Computed values

- cubic LiNbPtZn in F4̄3m: HSE12s calculated band gap 0.90 eV
- wurtzite CdS in P6₃mc, shear strain of +3% between the [0001] and [112̄0] directions: GLLB-SC calculated band gap 2.34 eV [measured: unstrained CdS (hexagonal, P63mc): band gap = 2.42 eV]
- orthorhombic NaTe in Pbam: PBEsol+D3(BJ) (remark: doubtful: the gap is so narrow that the bands may be crossed or inverted) calculated band gap 0.03 eV
- monoclinic In₂Ga₃P₄As in Cm, -1% [100] uniaxial strain: HSE06 calculated band gap 1.75 eV
- cubic NpCo₂ in Fd3̄m, +2.25% biaxial strain parallel to (001): LDA calculated band gap 0.00 eV
- HfSn2PtS8 in P3m1, +1.2% biaxial strain in the (0001) plane: evGW0@PBEsol calculated band gap 1.38 eV
- MnI3 in P63/mcm, spins parallel: HSE06 calculated band gap 0.00 eV
- Ba3Sr3Pb2SbGe3 in C2, +2% biaxial strain in the (010) plane: PBEsol calculated band gap 0.00 eV